formula & space group & method & result \\
\hline
Bi$_{2}$Sn$_{3}$Se$_{6}$ & P$\bar{3}$1m & PET-OMAD-S (machine-learned potential) & elastic constant C44 26.56 GPa; highest zone-centre vibration of the computed cell 156.6 cm⁻¹; Poisson's ratio (Hill average) 0.297; longitudinal speed of sound in a polycrystal 3.149 km/s; transverse speed of sound in a polycrystal 1.691 km/s; elastic Debye temperature 184.1 K \\
Sr$_{3}$PbS$_{4}$ & P4/mmm & SevenNet-l3i5 (machine-learned potential) & elastic constant C44 19.39 GPa; Poisson's ratio (Hill average) 0.274; longitudinal speed of sound in a polycrystal 4.362 km/s; transverse speed of sound in a polycrystal 2.433 km/s; elastic Debye temperature 266.4 K \\